harmonic transition-state theory on r2SCAN+rVV10//rev-vdW-DF2 run on the reaction SiCl2CH3* → SiClCH3* + Cl* on Si-terminated tetragonal WSi2(112) (remark: the same calculation in rev-vdW-DF2 missed its lab check on barriers; no saddle, as the path falls straight to the products) finished: log10 of the forward rate constant in s⁻¹ (200 °C) = 9.8, log10 of the forward rate constant in s⁻¹ (300 °C) = 10.2, log10 of the forward rate constant in s⁻¹ (400 °C) = 10.4, log10 of the backward rate constant in s⁻¹ (300 °C, per site at unit coverages) = 6.4
PBEsol ΔSCF on r2SCAN geometries run on 4H-SiC (P63mc), interstitial Ru atom (Ru_i), 4H polytype, charge +2, atom: C with 4 Si at 1.90 to 2.00 Å and 1 Ru at 2.22 Å, 2.2 Å from the defect (remark: such values missed their lab check) finished: core-level C 1s binding-energy shift (relative to the same site in the perfect crystal) = 1.49 eV, core-level C 1s binding-energy shift (relative to the mean over C's sites in the perfect crystal) = 1.51 eV
HSE06 on r2SCAN geometries run on a-In-Zn-O (cation ratio In:Zn = 1:5), O atom (bonded to 1 In and 4 Zn; 3.87 Å from the defect) at an O vacancy holding one H (charge +1; as H on metal; the missing O was bonded to 3 In; nearest metals In at 2.1 Å, In at 2.2 Å, In at 2.9 Å, In at 3.5 Å and Zn at 3.6 Å) (remark: such values missed their lab check; a learned potential made the glass) finished: quadrupole coupling C_Q of ¹⁷O = -2.65 MHz
r2SCAN+rVV10 run on methylated amorphous SiO2 with 2.8 Si-CH3/nm² and 1.4 OH/nm² (model of SiOCH), reaction OctSH → C8H17S* + H* (by S-H scission, opening one of the surface's Si-O bonds; OctSH = 1-octanethiol), 2.90 nm² supercell (remark: one patch of a glass that a learned potential made; the slab may have a lower form) finished: Bader charge of the reacting Si atom at the transition state = 3.25 e, Bader charge of the reacting O atom at the transition state = -1.56 e, Bader charge of the reacting S atom at the transition state = -0.54 e, Bader charge of the reacting H atom at the transition state = 0.46 e
r2SCAN ΔSCF run on underdense amorphous InGaZnO4 of density 5.53 g/cm³, In atom (with a share of the trapped electrons; neighbours O at 2.11, 2.12 and 2.13 Å; nearest metal In at 2.68 Å; 2.64 Å from the defect) at an O vacancy holding one H (charge -1; as H on metal; the missing O was bonded to 1 In, 1 Ga and 1 Zn; nearest metals Ga at 1.8 Å, Zn at 1.9 Å, In at 2.6 Å, Ga at 2.8 Å and Ga at 3.4 Å) (remark: not checked against measurements; a learned potential made the glass; metals trap two of the electrons, and in HSE06 such forms are almost never as stable as charge +1; without the cell's charged background, about 0.2 eV higher per unit of positive charge) finished: core-level In 3d binding-energy shift (relative to its element's mean in the defect-free film) = 0.07 eV
DD-r2SCAN run on GaN, P substituting for N neighboring a N vacancy (PN–VN), energetically preferred configuration in each charge state (remark: its two charges lie on unlike sites or axes; not checked against measurements) finished: transition level above valence band (+1/0) = 2.94 eV, pressure coefficient of the transition level's height above the valence band (+1/0) = -8 meV/GPa, pressure coefficient of the transition level's depth below the conduction band (+1/0) = 46 meV/GPa
r2SCAN+rVV10 run on perovskite SrHfO3, (111) film at -2% biaxial strain, space group P21/c, pseudocubic axes a ≤ b ≤ c (remark: not checked against measurements) finished: lattice constant a = 4.036 Å, lattice constant b = 4.048 Å, lattice constant c = 4.048 Å, volume per formula unit = 66.06 Å³, mean bond angle at the anions that join octahedra = 156.4 degrees, largest deviation of a cell angle from 90° = 1.5 degrees
PBE0-D3(BJ)//ωB97X-D3(BJ) run on gas-phase dissociation HfPhCl3 → HfCl3 + Ph (remark: not checked against measurements) finished: bond dissociation energy at 0 K = 3.75 eV
optB86b-vdW on r2SCAN geometries run on Ti2CN (I41/amd), Co substituting for C (CoC), atomically ordered alloy (remark: not checked against measurements) finished: solution energy (against bulk Co and diamond) = 3.93 eV
r2SCAN + a Boltzmann size-effect model run on RuSb (Pnma), (001)-oriented single crystal, current direction [010], completely diffuse boundary scattering at the surfaces (remark: not checked against measurements; its bulk resistivity comes from a calculation that missed its lab check) finished: square-wire resistivity at 295 K (5 nm wide) = 47.1 μΩ cm, square-wire resistivity at 295 K (10 nm wide) = 41.1 μΩ cm, square-wire resistivity at 295 K (20 nm wide) = 38.2 μΩ cm
rev-vdW-DF2 run on PF3 adsorbed on Ru(0001) already carrying 5.9 CO adsorbates per square nanometre, surface cell area 1.02 nm² finished: shortest bond from adsorbate P to surface Ru = 2.21 Å, F-P bond length within the adsorbate = 1.58 Å
r2SCAN+rVV10 run on t-phase (P42/nmc) Hf0.5Zr0.5O2 with La and Ge dopants on 6.25% and 3.12% of the cation sites and compensating vacancies on 1.56% of the O sublattice, zero stress, one Zr15Hf14La2GeO63 special quasirandom structure (SQS) finished: volume per cation site = 33.84 Å³
r2SCAN+rVV10 run on free-standing (010) slab of nonpolar orthorhombic (Pbcn) ZrO2 with 4 cation layers, hkl relative to a 5.0 Å × 5.6 Å × 5.2 Å cell, unpassivated (remark: not checked against measurements) finished: energy of the crystal that it was cut from relative to the bulk monoclinic (P21/c) phase = 142.5 meV per cation
r²SCAN run on amorphous In2O3, O atom (of a hydroxyl; neighbours In at 2.18 Å (which has 6 O), In at 2.18 Å (5 O), In at 2.57 Å (6 O); H at 0.970 Å; 0.97 Å from the defect) at interstitial H (charge +1; as a hydroxyl; nearest metals In at 2.6 Å, In at 2.6 Å, In at 2.8 Å, In at 2.8 Å and In at 3.5 Å) (remark: not checked against measurements; a learned potential made the glass; without the cell's charged background, about 0.2 eV higher per unit of positive charge; with the core hole its sign may differ) finished: initial-state O 1s binding-energy shift (relative to its element's mean in the defect-free film) = 1.56 eV, initial-state O 1s binding-energy shift (relative to the same atom without the defect) = 1.82 eV
HSE06 + one-dimensional multiphonon theory run on Si, single vacancy (VSi), total magnetization (μB): 0 for q = 0, 1 for q = -1 (remark: the spin is unsure; from an extrapolated curve; such values missed their lab check badly, and real capture can be far faster) finished: direct multiphonon capture cross-section at 300 K (electron capture at charge 0) = 1.1e-15 cm², direct multiphonon capture cross-section at 150 K (electron capture at charge 0) = 1e-15 cm², direct multiphonon capture cross-section at 450 K (electron capture at charge 0) = 1e-15 cm², direct multiphonon capture coefficient at 300 K (electron capture at charge 0) = 2.4e-08 cm³/s, activation energy of the capture cross-section near 300 K (electron capture at charge 0) = 0.00 eV
transition-state theory on rev-vdW-DF2//r2SCAN+rVV10 run on bare W(110) slab, reaction Ru(EtCp)2 → Ru(EtCp)* + EtCp* (Ru(EtCp)2 = bis(ethylcyclopentadienyl)ruthenium) at a full inhibitor layer of 3-hexyne (bound by hexyne → C6H9* + ½ H2; 3.4 per nm²), 1.48 nm² surface unit cell, gas-phase pressure of 10 Pa (remark: not checked against measurements; from a constrained structure, not a true saddle; its electronic state is in doubt; with estimated vibrations) finished: log10 of the rate constant of the reaction from the adsorbed state in s⁻¹ (250 °C) = -72.1
rev-vdW-DF2//r2SCAN+rVV10 run on hydroxylated wurtzite ZnO(0001), with 5.6 bridging OH per nm², reaction O-H* + Sn(OMe)4 → O-Sn(OMe)3* + MeOH (first ligand exchange), 1.08 nm² cell (remark: not checked against measurements; the polar slab has an unscreened field) finished: reaction energy (from the separated reactants to the separated products) = -1.67 eV, reaction energy (from the separated reactants to the separated products, at the best site found) = -1.72 eV, reaction energy (from the separated reactants to the adsorbed products, before desorption) = -2.27 eV, desorption energy of the gaseous product = 0.60 eV
LC-ωPBE-D3(BJ)/SMD//B3LYP-D4 run on the aqueous oxidation of the Ge-Si bond of GeH2(SiH3)-SiH3 (a cluster model of SiGe) by HOCl, 3 further explicit waters, etchant at 1 mol/L, one-step oxidation (remark: this method missed its lab check; ωB97M-V's barriers for Ge and SiGe are far above those from measured etch rates) finished: Gibbs energy barrier at 25 °C (largest rise from the reactants or any minimum reached first) = 118.5 kJ/mol, log10 of the Eyring rate per bond in s⁻¹ (25 °C, 1 mol/L of etchant) = -8.0
rev-vdW-DF2 run on MoSi2(10-11) surface reaction CH2N* → HCN* + H* (hexagonal crystal structure, Si-terminated slab) finished: C-H distance in the transition state (breaking bond) = 1.48 Å, magnitude of the transition state's imaginary frequency (rigid slab) = 776 cm-1, net Bader charge on the adsorbate in the transition state = -2.12 e, zero-point correction to the forward barrier = -0.15 eV
r2SCAN+rVV10 run on w-Al0.75Sc0.25N:(Be,O) with Be substituting 4.17% of cations and O substituting 4.17% of anions, zero stress, single Al34Sc12Be2N46O2 SQS, homogeneous polarization switching via the nonpolar h-BN-like phase finished: volume per cation site (at the transition state) = 21.13 Å³, c/a ratio (at the transition state) = 1.275, calculated band gap (at the transition state) = 2.3 eV
ωB97M-V/SMD//B3LYP-D4 run on water-induced Ga–O bond scission in aqueous Ga(OH)F(H2O)-OGa(OH)2(H2O) (a molecular model of Ga2O3), neat H₂O, hydrolytic route, 3 added explicit H₂O (remark: this method missed its lab check; includes the metal's uptake of water; the metal may hold too few waters; forms with a further bridge, which can be much lower, were left out) finished: Gibbs energy of the reactant complex relative to the separated reactants (25 °C) = -8.7 kJ/mol, Gibbs energy of the transition state relative to the separated reactants (Ga-O breaks, 25 °C) = 18.0 kJ/mol, Gibbs energy of the product complex relative to the separated reactants (25 °C) = 2.1 kJ/mol
optB88-vdW//r2SCAN+rVV10 run on pristine (100) surface of TiN, reaction MoCl5 → MoCl4* + Cl* at a full inhibitor layer of trimethoxy(phenyl)silane (bound by SiPh(OMe)3 → SiC8H11O2* + CH3O*; 1.1 per nm²), 1.78 nm² supercell (remark: not checked against measurements; its electronic state is in doubt) finished: transition-state energy (relative to the separated reactants) = -5.55 eV, activation barrier (from the adsorbed state) = 0.89 eV, shift of the transition-state energy by the inhibitor (inhibited less uninhibited surface, each at its best site) = -0.49 eV, reaction energy (from the separated reactants to the adsorbed products) = -6.09 eV
rev-vdW-DF2 run on the reaction SiHF* → SiH* + F* on Si-terminated MnP-type RhSi(011) (axes b < a < c) (remark: this method missed its lab check) finished: activation barrier from the adsorbed reactant = 0.46 eV
PBEsol on HSE06 geometries run on sinoite (Si2N2O), Fe substituting for Si (FeSi), q = +1, S = 3/2, approximately C1 symmetry (remark: the ground state is unsure) finished: net spin on all the Fe atoms = 2.23 electrons, net spin on all the N atoms = 0.47 electrons, net spin on all the O atoms = 0.20 electrons, net spin on all the Si atoms = 0.10 electrons
ωB97M(2)//PBE0-D3(BJ) run on gas-phase reaction TiEt(OMe)3 → TiH(OMe)3 + C2H4 (remark: not checked against measurements) finished: reaction enthalpy at 298 K = 123.6 kJ/mol
PBEsol ΔSCF on r2SCAN+rVV10 geometries run on hydroxylated α-Al2O3(0001) (15.3 bridging OH/nm²), surface O atom (bonded to Al, and to P of the adsorbate; accepting an H bond from O; 0.3 Å above the adsorbate-free surface's top heavy atom) beside reacted PCl3 (split into Cl2P (on O) and HCl (with H from the slab, with no bond to the surface)), areal coverage of 0.73 per square nanometer (remark: its lab check passed, but had no case like this; other products may be lower) finished: core-level O 1s binding energy (from the vacuum level of the adsorbate-free surface, calibrated to one measured line) = 536.01 eV, core-level O 1s binding-energy shift (relative to the substrate's own line) = 1.67 eV
scalar-relativistic r2SCAN run on an isolated pair of neutral F and Tc atoms, lowest electronic state found finished: highest occupied orbital energy (0.5 Å apart) = -3.88 eV, highest occupied orbital energy (0.6 Å apart) = -3.91 eV, highest occupied orbital energy (0.7 Å apart) = -4.00 eV, highest occupied orbital energy (0.8 Å apart) = -3.95 eV, highest occupied orbital energy (0.9 Å apart) = -3.97 eV, highest occupied orbital energy (1 Å apart) = -4.08 eV
detailed balance with unit sticking on rev-vdW-DF2 run on AlH2(CH3) adsorbed on Al/Ni-terminated NiAl(110) (remark: this method missed its lab check on binding energies) finished: log10 of the desorption rate constant in s⁻¹ (200 °C) = -4.9, log10 of the desorption rate constant in s⁻¹ (300 °C) = -1.0, log10 of the desorption rate constant in s⁻¹ (400 °C) = 1.6
r2SCAN+rVV10 run on praseodymium-doped tetragonal HfO2 (space group P42/nmc) with Pr on 6.25% of its cation sites and compensating vacancies on 1.56% of its O sites, zero stress, one Hf30Pr2O63 special quasirandom structure (SQS) (remark: not checked against measurements; the tetragonal cell is distorted, and is tetragonal only on average; the cell is held, and may deform if free) finished: mean optical permittivity = 4.70
harmonic transition-state theory on r2SCAN+rVV10//rev-vdW-DF2 run on surface reaction Pt(CO)2(a) → Pt(CO)(a) + CO(a) over Si-terminated PtSi(011) (axes b < a < c) (remark: the same calculation in rev-vdW-DF2 missed its lab check on barriers) finished: log10 of the forward rate constant in s⁻¹ (200 °C) = 4.4, log10 of the forward rate constant in s⁻¹ (300 °C) = 5.8, log10 of the forward rate constant in s⁻¹ (400 °C) = 6.7, log10 of the backward rate constant in s⁻¹ (300 °C, per site at unit coverages) = 8.1
HSE06 ΔSCF on r2SCAN geometries run on a-In–Ga–Zn–O with cation ratio In:Ga:Zn = 5:1:3, O atom (of a hydroxyl; neighbours Zn at 2.09 Å (which has 4 O), Zn at 2.10 Å (4 O), In at 2.21 Å (5 O); H at 0.983 Å; 0.98 Å from the defect) at an O vacancy holding two H (charge +2; as one H on metal and a hydroxyl; the missing O was bonded to 3 In and 1 Ga; nearest metals Ga at 1.8 Å, In at 2.3 Å, In at 2.3 Å, In at 2.3 Å and In at 3.5 Å) (remark: a learned potential made the glass; without the cell's charged background, about 0.2 eV higher per unit of positive charge) finished: core-level O 1s binding-energy shift (relative to its element's mean in the defect-free film) = 1.61 eV
optB88-vdW//r2SCAN+rVV10 run on bare Cu(111) slab, reaction [C5H7O2]* + HfCpCl3 → Cl* + [C5H7O2]Hf(C5H5)Cl2* (HfCpCl3 = trichloro(cyclopentadienyl)hafnium) at a full inhibitor layer of acetylacetone (enol) (bound by Hacac → C5H7O2* + ½ H2; 2.7 per nm²), 1.48 nm² supercell (remark: not checked against measurements; from a constrained structure, not a true saddle; the top may be a constrained point on the way into the layer) finished: transition-state energy (relative to the separated reactants) = -0.16 eV